formula & symmetry & system & method & remark & result \\
\hline
4H-SiC & P63mc & F on C's site next to Ti on Si's site, in its lowest form at each charge & r2SCAN & not checked against measurements & relaxation volume (charge +1, Fermi level at the valence band top) 7.6 Å³; relaxation volume (charge +1, Fermi level at the conduction band bottom) 7.9 Å³; slope of the formation energy with tensile biaxial strain in the (001) plane (charge +1, Fermi level at the valence band top) -211 meV/%; slope of the formation energy with tensile strain under uniaxial stress along [100] (charge +1, Fermi level at the valence band top, minimum over orientations) -98 meV/%; slope of the formation energy with tensile strain under uniaxial stress along [100] (charge +1, Fermi level at the valence band top, maximum over orientations) -58 meV/% \\
zinc-blende GaAs & F-43m & Ag on Ga's site, in its lowest form at each charge & r2SCAN & - & relaxation volume (charge -1, Fermi level at the valence band top) 5.5 Å³; relaxation volume (charge -1, Fermi level at the conduction band bottom) -12.2 Å³; slope of the formation energy with tensile biaxial strain in the (001) plane (charge -1, Fermi level at the valence band top) -29 meV/%; slope of the formation energy with tensile strain under uniaxial stress along [110] (charge -1, Fermi level at the valence band top, minimum over orientations) -38 meV/%; slope of the formation energy with tensile strain under uniaxial stress along [110] (charge -1, Fermi level at the valence band top, maximum over orientations) 10 meV/% \\
tetragonal rutile tin(IV) oxide & - & tantalum–vacancy complex ($\mathrm{Ta_{Sn}}$–$\mathrm{V_{Sn}}$), most favourable atomic arrangement for each defect charge & r2SCAN & not checked against measurements & relaxation volume (charge -2, Fermi level at the valence band top) 5.7 Å³; relaxation volume (charge -2, Fermi level at the conduction band bottom) -11.5 Å³ \\
cubic Sc2O3 & Ia-3 & Zr on Sc's site next to interstitial H, in its lowest form at each charge & DD-r2SCAN & the pair may not be bound; not checked against measurements & relaxation volume (charge +2, Fermi level at the valence band top) 4.9 Å³; relaxation volume (charge +2, Fermi level at the conduction band bottom) 7.5 Å³; slope of the formation energy with tensile biaxial strain in the (001) plane (charge +2, Fermi level at the valence band top, minimum over orientations) -88 meV/%; slope of the formation energy with tensile biaxial strain in the (001) plane (charge +2, Fermi level at the valence band top, maximum over orientations) -25 meV/%; slope of the formation energy with tensile strain under uniaxial stress along [110] (charge +2, Fermi level at the valence band top, minimum over orientations) -44 meV/%; slope of the formation energy with tensile strain under uniaxial stress along [110] (charge +2, Fermi level at the valence band top, maximum over orientations) 4 meV/% \\
w-aluminium nitride & - & titanium–yttrium complex ($\mathrm{Ti_{Al}}$–$\mathrm{Y_{Al}}$), most favourable atomic arrangement for each defect charge & HSE06 & not checked against measurements & relaxation volume (charge -1, Fermi level at the valence band top) 18.6 Å³; relaxation volume (charge -1, Fermi level at the conduction band bottom) 11.6 Å³; slope of the formation energy with tensile biaxial strain in the (001) plane (charge -1, Fermi level at the valence band top) -655 meV/%; slope of the formation energy with tensile strain under uniaxial stress along [100] (charge -1, Fermi level at the valence band top, minimum over orientations) -236 meV/%; slope of the formation energy with tensile strain under uniaxial stress along [100] (charge -1, Fermi level at the valence band top, maximum over orientations) -230 meV/% \\
wurtzite zinc monoxide & P6$_{3}$mc & silver–vacancy complex ($\mathrm{Ag_{Zn}}$–$\mathrm{V_{Zn}}$), most favourable atomic arrangement for each defect charge & r2SCAN & not checked against measurements & relaxation volume (charge -2, Fermi level at the valence band top) 3.7 Å³; relaxation volume (charge -2, Fermi level at the conduction band bottom) 0.4 Å³; slope of the formation energy with tensile biaxial strain in the (001) plane (charge -2, Fermi level at the valence band top) -44 meV/%; slope of the formation energy with tensile strain under uniaxial stress along [100] (charge -2, Fermi level at the valence band top, minimum over orientations) -16 meV/%; slope of the formation energy with tensile strain under uniaxial stress along [100] (charge -2, Fermi level at the valence band top, maximum over orientations) -9 meV/% \\
monoclinic hafnium(IV) oxide & - & lanthanum–tin complex ($\mathrm{La_{Hf}}$–$\mathrm{Sn_{Hf}}$), most favourable atomic arrangement for each defect charge & HSE06 & not checked against measurements & relaxation volume (charge -1, Fermi level at the valence band top) 15.6 Å³; relaxation volume (charge -1, Fermi level at the conduction band bottom) 15.5 Å³; slope of the formation energy with tensile biaxial strain in the (001) plane (charge -1, Fermi level at the valence band top) -242 meV/%; slope of the formation energy with tensile strain under uniaxial stress along [100] (charge -1, Fermi level at the valence band top) -130 meV/% \\
zinc-blende gallium monophosphide & - & zinc–hydrogen complex ($\mathrm{Zn_{Ga}}$–$\mathrm{H_{i}}$), most favourable atomic arrangement for each defect charge & DD-r2SCAN & not checked against measurements & relaxation volume (charge 0) 8.9 Å³; slope of the formation energy with tensile biaxial strain in the (001) plane (charge 0) -58 meV/%; slope of the formation energy with tensile strain under uniaxial stress along [110] (charge 0, minimum over orientations) -38 meV/%; slope of the formation energy with tensile strain under uniaxial stress along [110] (charge 0, maximum over orientations) -19 meV/% \\